Computed values

orthorhombic Na₂MnS₂ (space group Ibam) / DFT-LDA (remark: not the ground state; doubtful) / mean electron mass: 1.67 electron masses
tetragonal MgC₂ (space group P4₂/mnm), +1.5% (110) biaxial strain, out-of-plane dimension fixed / r²SCAN / mean electron mass: 0.44 electron masses
trigonal ordered In₀.₁₂₅Ga₀.₈₇₅Se₀.₈₇₅S₀.₁₂₅ (space group P3m1), at a pressure of 3 GPa / PBEsol+D3 (remark: doubtful) / mean electron mass: 0.34 electron masses
trigonal ScAgO₂ (space group P3m1) / GGA-PBEsol / mean electron mass: 0.42 electron masses